When an O atom (bonded to 3 In and 1 Zn; 2.54 Å from the defect) at interstitial H (charge -1; as H on metal; nearest metals Zn at 1.7 Å, Zn at 1.9 Å, In at 2.3 Å, Zn at 2.5 Å and Zn at 3.1 Å) in a-In–Ga–Zn–O with cation ratio In:Ga:Zn = 5:1:6 is calculated with r2SCAN meta-GGA (remark: not checked against measurements; a learned potential made the glass; usually not the lowest form at this charge; includes a lasting rearrangement of the glass; without the cell's charged background, about 0.2 eV higher per unit of positive charge; with the core hole its sign may differ), the initial-state O 1s core-level binding energy shift relative to the O average in the defect-free film is 0.04 eV and the initial-state chemical shift of the O 1s XPS binding energy from the same atom's defect-free value is 0.41 eV.

When the etch step (*N)2(*NH)SiF + HF(g) + iPrOH(g) → (*N)2SiF2···*NH2 + CH3(CH(CH3)(OH))(g) (HF adding across the Si-N back bond (to *NH), with iPrOH as the proton's relay) on Si3N4(0001) (β phase) covered by NH2 at 6.0 per nm² and NH at 6.0 per nm² (1.50 nm² surface cell) is calculated with transition-state theory on r2SCAN+rVV10 (remark: this method missed its lab check on barriers; the products lie above the transition state), the base-10 logarithm of the forward rate constant in s⁻¹ at 25 °C, with the adsorbed state as the initial state is -7.5, the base-10 logarithm of the forward rate constant in s⁻¹ at 250 °C, with the adsorbed state as the initial state is 1.1 and the base-10 logarithm of the forward rate constant in s⁻¹ at 600 °C, with the adsorbed state as the initial state is 5.6.

When Si3N4/Si(111) interface with a nearby nitrogen vacancy (a-Si3N4 side, 0.8 Å from interface 1, site with 3 Si nearest neighbors) is calculated with HSE06 hybrid DFT (remark: one site in one model; this method missed its lab check), the isotropic 29Si hyperfine parameter at the most spin-polarized atom in charge state 0 is -204.1 MHz.

We ran optB86b-vdW on r2SCAN geometries on Hf impurity in Nb4N3 (I4/mmm) (element-rich limits at μi = μi(pure element) or where a vacancy formation energy reaches zero, other compounds neglected) (remark: the same calculation in r2SCAN missed its lab check) and found that its activation energy for Nb-vacancy-mediated diffusion at equilibrium under Nb-rich conditions, referenced to the most stable site is 5.81 eV and its equilibrium activation energy for diffusion by the Nb vacancy mechanism, relative to its most stable site (N-rich limit) is 3.79 eV.

We ran r2SCAN+rVV10 on rocksalt-structured AlN with 8.33% of its cation sites taken by Zn and 8.33% by Ge (fully relaxed, single Al40Zn4Ge4N48 SQS) and found that its cell volume per cation is 16.85 Å3.

We ran G0W0@ωB97X-D3(BJ)//ωB97X-D3(BJ) on gaseous Si(tBu)Cl3 (name: (tert-butyl)trichlorosilane) (remark: not checked against measurements) and found that its ionization energy of occupied level 14, counted from the highest, degenerate levels grouped is 22.7 eV, its ionization energy of occupied level 15, counted from the highest, degenerate levels grouped is 25.3 eV, its ionization energy of occupied level 16, counted from the highest, degenerate levels grouped is 25.6 eV and its ionization energy of occupied level 17, counted from the highest, degenerate levels grouped is 26.4 eV.

We ran r2SCAN+rVV10 on Sr-doped tetragonal (P42/nmc) Hf0.5Zr0.5O2 with Sr on 6.25% of cation sites and compensating vacancies on 3.12% of O sites (Hf15Zr15Sr2O62 SQS supercell, one configuration, matched to the polar phase's (001) plane at +2% biaxial strain, own lowest-energy orientation) (remark: the tetragonal cell is distorted, and is tetragonal only on average) and found that its ECN(O) is 3.2 and its mean bond distance of O to its bonded neighbours is 2.146 angstrom.

We ran DFT (PBEsol) on random substitution of iridium by fluorine in IrAl (Pm-3m) (Ir-site fraction 24%, overall site fraction 11.8/100) (remark: the lattice partly rebuilt itself on relaxing; not fully relaxed) and found that its electronic density of states at the Fermi energy, N(EF) is 0.23 states/(eV atom).

When an O atom (bonded to 2 In and 2 Zn; 3.18 Å from the defect) at an O vacancy with one H 2.5 Å away (charge -1; as H on metal; the missing O was bonded to 4 In; the metals nearest to the vacant site are In at 1.6 Å, In at 1.9 Å, In at 2.4 Å, In at 2.6 Å and Zn at 3.6 Å) in a-InZnO (In:Zn = 2:1) is calculated with r2SCAN meta-GGA (remark: not checked against measurements; a learned potential made the glass; it may ionize in a larger cell; metals trap two of the electrons, and in HSE06 such forms are almost never as stable as charge +1; without the cell's charged background, about 0.2 eV higher per unit of positive charge; with the core hole its sign may differ), the initial-state O 1s core-level binding energy shift relative to the O average in the defect-free film is 0.21 eV and the initial-state chemical shift of the O 1s XPS binding energy from the same atom's defect-free value is 0.07 eV.

We ran HSE06 on r2SCAN geometries on cubic SrTiO3 (Pm-3m) with W on 12.5% of the Ti sites (2.1×10²¹ cm⁻³) (periodic array of neutral dopants, at the undoped r2SCAN lattice, no spin-orbit coupling) (remark: not checked against measurements) and found that its centroid of the lowest majority-spin W d-derived conduction-band level above the VBM is 3.51 eV, its minimum energy of the lowest spin-majority W d level in the CB, measured from the valence band maximum is 3.48 eV, its maximum energy of the lowest majority-spin W d-like conduction-band resonance above E_VBM is 3.53 eV, its filling fraction of the lowest majority-spin W d level resonant with the conduction band is 97 % and its W site-projected fraction of the lowest majority-channel W d-like CB state is 36 %.

When the Mn_{Ga}-As_{N} associate in wurtzite gallium(III) nitride (charge +2, spin 1, about C3v symmetry, nucleus: Ga with 4 N at 1.93 to 1.95 Å, 5.82 Å from the atom with the most spin, mean of 6 alike) is calculated with PBEsol on HSE06 geometries, the e²qQ/h for ⁶⁹Ga is -6.54 MHz and the spin density integrated over the atom's Voronoi cell is 0.001 electrons.

We ran HSE06 hybrid DFT on F migration by the interstitial mechanism in wurtzite BeO (P63mc) (path: the lowest for long-range travel, charge +1) (remark: not checked against measurements) and found that its E_mig is 2.71 eV.